| Compound | Symmetry | Functional | Volume [Å³/atom] |
|---|---|---|---|
| monoclinic Cl₈KNpPb₂ | P2/m | r2SCAN+rVV10 | 31.5 |